We ran r2SCAN on SnIn2Ni5 (space group Cmmm) and found that its mean distance from Sn to its 12 nearest neighbours is 2.761 Å.